{"formula": "isolated Ni adatom at the A step of stepped Re(0001) (square microfacet)", "xc": "RPBE", "remark": "the same calculation in r2SCAN+rVV10 missed its lab check on barriers", "upper-terrace surface diffusion activation energy, hop mechanism [eV]": 0.358, "hop barrier for an adatom attached at the step's foot, moving along the step [eV]": 0.871, "activation energy for hopping down over the step edge, starting at the upper edge [eV]": 0.543, "Ehrlich–Schwöbel barrier via hopping (saddle-point energy at the step minus that on the terrace) [eV]": 0.196, "step-descent barrier by exchange, from the upper step edge [eV]": 0.778, "Ehrlich–Schwoebel barrier for exchange (step-descent saddle energy minus terrace saddle energy) [eV]": 0.431}